a-InGaZnO4 model prepared by cooling at 270 K/ps, O atom (bonded to 1 In and 3 Zn; 3.84 Å from the defect) at interstitial H (charge +1; as a hydroxyl; nearest metals Zn at 2.5 Å, Ga at 2.6 Å, In at 2.6 Å, Zn at 2.9 Å and In at 3.1 Å) by HSE06 on r2SCAN geometries (remark: such values missed their lab check; a learned potential made the glass) -> quadrupole coupling C_Q of ¹⁷O -2.05 MHz